Simulation summary

According to HSE06-D3(BJ)//r2SCAN+rVV10 with a ωB97M-V cluster correction, the etch step (*Si)2(*SiH)Si(NH2) + HCl(g) → (*Si)2SiCl(NH2) + *SiH2 (HCl breaking the Si-Si dimer bond) on Si(100)-(2×1) saturated with coadsorbed NH<sub>2</sub> and H (one of each per dimer, NH<sub>2</sub> in a same-side arrangement along the row) (1.18 nm² cell) (remark: r2SCAN+rVV10 missed its lab check on barriers; a higher saddle may lie on the way) has an energy of the transition state with respect to the infinitely separated reactants of 0.80 eV and a backward barrier of 2.02 eV.
According to r2SCAN+rVV10, the reaction Ga-O + NH3 → Ga-NH2 + H-O of one molecule with one Ga-O bond in amorphous phase of InGaZnO<sub>4</sub> (at one 1.85 Å bond picked for a low product, with the attacked Ga bonded to 5 O, and the leaving O to 1 Ga and 2 In at angles of 97° and 150° to the bond) (remark: barely checked against measurements; a learned potential made the glass; other bonds change too; probably about 0.2 eV too low, to judge by coupled cluster on molecules; the search is unsure in glasses with a metal; the attacked bond doesn't fully break; includes a lasting rearrangement of the glass) has an energy of the transition state with respect to the separated reactants (free molecule and glass) of 1.22 eV.